First-principles data

vdW-DF3-opt1 predicts that Rb2Zn2PAs (P-6m2) has a formation energy per atom of -0.5 eV atom⁻¹. MACE-MPA-0 (machine-learned potential) gives rhombohedral CaGa2As2O7 (R32) a mean atomic volume of 16 A^3/atom. DFT (r2SCAN) gives trigonal BaSWO6 (P3) a stiffness matrix element C11 of 72.69 GPa, a stiffness matrix element C12 of 89.35 GPa, a stiffness matrix element C13 of 37.13 GPa, a stiffness matrix element C33 of 43.28 GPa and a stiffness matrix element C44 of 22.42 GPa. DFT (LDA) gives orthorhombic IrWO5 (Amm2) (remark: without LO-TO splitting) a maximum zone-center phonon frequency (no LO-TO splitting) of 987 1/cm. DFT (LDA) predicts that orthorhombic Ta5Pt (Cmmm) (remark: doubtful: it includes the strain energy of another functional's geometry) has a formation energy per atom of -0.2 eV atom⁻¹. DFT (r2SCAN) gives stannite Cu2CdSnS4 (I-42m) (-1.2% uniaxial strain along [001]) a mean atomic volume of 21 A^3/atom. PET-OMat-S (machine-learned potential) gives orthorhombic Mg4ZnO5 (Immm) (-3% biaxial strain parallel to (010)) a mean atomic volume of 9 A^3/atom. DFT-PBEsol gives tetragonal Sn3PbS8 (P422) a mean atomic volume of 22 A^3/atom.